crystal, symmetry, system, theory, remark, result
zinc blende gallium phosphide, F-43m, "O_P-O_P complex, charge -2, C1 symmetry, local vibrational mode: the 3rd highest of 5, shared by the defect's O and O", r²SCAN, the cell may be too small, change in harmonic vibrational wavenumber when oxygen-18 replaces both oxygen-16 atoms of the defect -22.8 cm^-1
wurtzite gallium nitride, -, "B_Ga-N_i complex, charge +2, Cs symmetry, local vibrational mode: the 11th highest of 11, in a phonon gap", r²SCAN, "its lab check passed, but had no case like this", harmonic ¹⁴N → ¹⁵N isotope shift for the defect N atom -2.7 cm^-1; harmonic vibrational frequency shift on substituting ¹⁰B for the defect's ¹¹B 1.7 cm^-1
zinc-blende GaAs, F-43m, "Mg on Ga's site next to interstitial H, charge 0, Cs symmetry, local vibrational mode: the highest of 5, mainly a stretch of As-H", r²SCAN, "the cell may be too small; rough, as the stretch pulls hard on its neighbours", H→D isotope shift of the defect's harmonic vibrational frequency -652.9 cm^-1; harmonic frequency ratio r = ω(H)/ω(D) for deuterium substitution of the defect's hydrogen 1.406
cubic yttria, -, "N_O-V_Y complex, charge +4, C1 symmetry, local vibrational mode: the highest of 6, mainly a stretch of O-N", r²SCAN, "its lab check passed, but had no case like this", harmonic ¹⁴N → ¹⁵N isotope shift for the defect N atom -34.2 cm^-1; harmonic isotopic shift on replacing ¹⁶O with ¹⁸O at a site 1.24 Å from the defect's N -17.3 cm^-1
hafnon (hafnium silicate), -, "B_Si-V_O complex, charge +1, Cs symmetry, local vibrational mode: the 3rd highest of 3, in a phonon gap", r²SCAN, "its lab check passed, but had no case like this", harmonic vibrational frequency shift on substituting ¹⁰B for the defect's ¹¹B 26.0 cm^-1
quartz-type germania, -, "Si_Ge-Si_Ge complex, charge 0, C1 symmetry, local vibrational mode: the 6th highest of 16", r²SCAN, "its lab check passed, but had no case like this; may lie within the host's longitudinal optical band", harmonic isotope shift for ²⁸Si → ³⁰Si at both Si atoms of the defect -6.4 cm^-1
monoclinic ZrO2, P21/c, "Nb on Zr's site next to interstitial H, charge +1, C1 symmetry, local vibrational mode: the 2nd highest of 2, a bend or wag of H across its bond to O", r²SCAN, -, harmonic isotopic shift on replacing ¹⁶O with ¹⁸O at a site 0.98 Å from the defect's H -2.4 cm^-1
HfO2, Pca21, "interstitial O, charge 0, at a 3-fold site of O, C1 symmetry, local vibrational mode: the only one, mainly a stretch of O-O", r²SCAN, "its lab check passed, but had no case like this", harmonic ¹⁶O → ¹⁸O isotope shift for the defect O atom -28.4 cm^-1; isotopic shift in harmonic frequency on substituting ¹⁸O for ¹⁶O at a site 1.45 Å from the defect's O -23.1 cm^-1
zinc-blende AlAs, F-43m, "C on As's site next to a vacancy of As, charge +2, Cs symmetry, local vibrational mode: the 3rd highest of 8, mainly a stretch of Al-C", r²SCAN, the structure may be metastable in r2SCAN, ¹²C→¹³C isotope shift of the harmonic frequency for the defect's C atom -18.0 cm^-1
h-boron nitride, P63/mmc, "C_B-N_B complex, at the measured lattice, charge 0, C1 symmetry, local vibrational mode: the only one, mainly a stretch of N-C", r²SCAN, may lie within the host's longitudinal optical band, ¹²C→¹³C isotope shift of the harmonic frequency for the defect's C atom -28.8 cm^-1; harmonic ¹⁴N → ¹⁵N isotope shift for an N atom 1.28 Å from the defect C atom -17.1 cm^-1
β-gallium(III) oxide, -, "Si_Ga-Ti_Ga complex, charge +1, at a 4-fold site of Ga and a 6-fold site of Ga, Cs symmetry, local vibrational mode: the 2nd highest of 4, mainly a stretch of O-Si", r²SCAN, "its lab check passed, but had no case like this", harmonic vibrational frequency shift on substituting ³⁰Si for the defect's ²⁸Si -10.9 cm^-1; harmonic isotopic shift on replacing ¹⁶O with ¹⁸O at a site 1.65 Å from the defect's Si -17.0 cm^-1